First-principles data

Mg2GeO4 (Fd-3m) by PBEsol -> lattice parameter a 8.260 Å, calculated density 4.366 g/cc, average nearest-neighbor distance 1.868 Å; vs measured: a = 8.255 Å (spinel), density 4.389 g/cm³ (spinel, single crystal, 298 K)
BaSrTi₂O₆ (Amm2, no. 38), biaxial ε_∥ = -1.2%, (001) plane by PBEsol -> lattice parameter a 7.744 Å, lattice parameter b 5.512 Å, lattice constant c 5.634 Å, calculated density 5.755 g/cc, average nearest-neighbor distance 2.057 Å, shortest bond length from O to its first coordination sphere 1.878 Å